Simulation summary

CsKAu2 intermetallic in #59 / r2SCAN+rVV10 / net moment 0.00 μB/atom
barium yttrium telluride BaY2Te4 in #62 / r2SCAN+rVV10 / energy of formation -1.85 eV/atom
yttrium hafnium nitride Y2Hf7N10 in #12 / DFT (r2SCAN) / volume 13.5 Å³/atom
MgNaO4Sb in #122, ion: Mn2+ / r2SCAN+U, scaled to measurement / energy of Mn²⁺'s emission from r2SCAN+U 2.51 eV
Zn2SnSiAs4 in I-4, (110) surface / DFT (r2SCAN) / surface energy 0.71 J/m2
yttrium copper oxide YCu2O4 in #15 / r2SCAN+U / net moment 0.00 μB/atom
FLiMgO in #129 / DFT (r2SCAN) / density 3.14 g/cm³ / energy above competing phases 18 meV/atom / cohesive energy 4.81 eV/atom
yttrium selenide Y2Se3 in #71 / r2SCAN+rVV10 / energy of formation -2.18 eV/atom